Compound & Space group & System & Theory & Remark & Result \\
\hline
(100) La₅GaSe₄ surface & I4/m & slab thickness = 9.6 Å & r2SCAN & - & average nearest-neighbor distance 2.970 Å; film thickness (nucleus to nucleus) 8.868 Å; smallest interatomic separation 2.891 Å \\
CoPt₂Ni & I4/mmm & - & HSE06 & doubtful: the cells may be in different spin or electronic states, so their differences needn't come from the stated change & N(E) within ~0.2 eV of E_F 0.331 states/eV per atom; spin polarization near the Fermi level -37.75 %; largest atomic spin magnetic moment 2.422 Bohr magnetons \\
Nb₄VC₅ & C2/m & Si(C) center (next to 4 Nb and 2 V), 1 out of 15 & r2SCAN & doubtful: the result may have an error that comes from the set-up or the analysis & average distance from the dopant site to its 6 nearest neighbors 2.444 Å \\
Sn2Te5 & C2/m & (010) surface, 10.7 Å film & HSE06 & - & conduction band minimum below the vacuum level 3.92 eV \\